Interstitial He in NiSi (space group Pnma) (most stable site, He next to 4 Si and 6 Ni) was studied in r²SCAN, where its shortest He-Si distance equals 2.03 Å, its shortest He-Ni distance equals 2.11 Å and its distance of He from the nearest ideal Si site equals 1.88 Å.